Computed values

Within HSE06, Hf atom adsorbed on the surface of a freestanding 1T-HfSe2 monolayer (remark: such values missed their lab check) is found to have an acceptor ionization energy (0/−) of 1.22 eV, a charge-state transition level (0/−) under the CBM of 0.15 eV and a vacuum-referenced (0/-1) charge transition level of -4.92 eV. An O atom (bonded to 1 In, 2 Ga and 1 Zn; 2.73 Å from the defect) at an O vacancy holding two H (charge 0; as two H on metals; the missing O was bonded to 2 In, 1 Ga and 1 Zn; nearest metals In at 2.1 Å, Zn at 2.2 Å, Ga at 2.3 Å, In at 2.6 Å and Zn at 3.0 Å) in amorphous InGaZnO4 (a-InGaZnO4) was studied in LAK on r2SCAN geometries (remark: such values missed their lab check; a learned potential made the glass), where its NQCC C_Q for ¹⁷O equals -2.83 MHz. Within r2SCAN, wurtzite Al0.75Sc0.25N containing 4.17 at.% boron relative to total cations (stress-free, Al34Sc12B2N48 SQS supercell, one configuration, monodomain) (remark: not checked against measurements) is found to have a C11 of 331 GPa, a C12 of 148 GPa, a C13 of 130 GPa, a C33 of 251 GPa and a C44 of 107 GPa. ZrO2 with the monoclinic P21/c structure, Sc acceptors on 6.25% of the cation sublattice, O-site vacancies (1.56%) providing charge compensation (stress-free, Zr30Sc2O63 SQS supercell, one configuration) was studied in LDA (remark: not checked against measurements), where its shortest axis of the pseudocubic unit cell equals 5.093 angstrom, its middle pseudocubic lattice parameter equals 5.166 angstrom and its longest edge of the pseudocubic cell equals 5.245 angstrom.